DFT results

Within r²SCAN, Y5Rh2O12 (C2/m) (at 8 GPa) is found to have a calculated bandgap energy of 0.00 eV.
Within HSE, Mg1 Mn4 Se2 Te3 (No. 119) (antiferromagnetic order between adjacent (100) planes) is found to have a calculated bandgap energy of 2.55 eV.
Ba1 Cl4 Sr1 (No. 123) was studied in HSE, where its calculated bandgap energy equals 6.45 eV.
Within HSE06+D3(BJ), C11H17NO3 (No. 1) (+0.75% [001] uniaxial strain) is found to have a calculated bandgap energy of 5.66 eV.
Within LAK, M'-LuTaO4 (P2/c) is found to have a calculated bandgap energy of 4.77 eV.
CoAuSn6 (R-3) was studied in HSE, where its calculated bandgap energy equals 0.00 eV.
Mg3Si2GeP6 (C2) was studied in HSE, where its calculated bandgap energy equals 1.31 eV.
Within HSE, Al1 Cd2 Cl4 Tl1 (No. 8) is found to have a calculated bandgap energy of 0.00 eV.
Within GW (G0W0 from PBE), F6 Ge1 K2 (No. 164) is found to have a calculated bandgap energy of 10.51 eV.
Fe4PtPd (F-43m) (+2% uniaxial strain along [001]) was studied in r²SCAN+rVV10, where its calculated bandgap energy equals 0.00 eV.
Within r²SCAN, Cu1 Pd1 V2 (No. 123) (+1.5% shear deformation between [001] and [110]) is found to have a calculated bandgap energy of 0.00 eV.
Mo3 Sn2 V3 (No. 148) was studied in r²SCAN, where its calculated bandgap energy equals 0.00 eV.
K2PtF6 (P-3m1) was studied in SCAN, where its calculated bandgap energy equals 3.23 eV.
C2H3AuClN (No. 11) (external pressure of 2 GPa) was studied in HSE06+D3(BJ), where its calculated bandgap energy equals 4.08 eV.
F8 Ga2 Pd1 (No. 12) was studied in LDA (remark: doubtful: a missing or small moment may come from starting with too little spin, or none), where its calculated bandgap energy equals 0.15 eV.
Within HSE, Ge2 Ru1 (No. 123) (in the RuSi2 lattice) is found to have a calculated bandgap energy of 0.00 eV.
Br5 Cs2 Li2 Na1 (No. 1) (+3% [100] uniaxial strain) was studied in PBEsol+D3, where its calculated bandgap energy equals 4.17 eV.
Within HSE, Au1 Cr1 P1 Pt4 (No. 123) is found to have a calculated bandgap energy of 0.00 eV.
Within HSE, Al4 As1 Ga3 P6 (No. 160) (+2.4% equibiaxial strain in (0001)) is found to have a calculated bandgap energy of 2.01 eV.
Within MS-PBEl, In2Ge5 (R-3m) is found to have a calculated bandgap energy of 0.00 eV.
Ge1 O4 Zr1 (No. 119) was studied in GW (G0W0 from PBE), where its calculated bandgap energy equals 5.02 eV.
C1 O2 (No. 62) (external pressure of 3 GPa) was studied in TPSSh, where its calculated bandgap energy equals 8.16 eV.
Within HSE06+D3, C4H9NO2S (P-1) is found to have a calculated bandgap energy of 5.78 eV.
Within BLYP+D3(BJ), Cd6 S5 Se1 (No. 160) is found to have a calculated bandgap energy of 0.84 eV.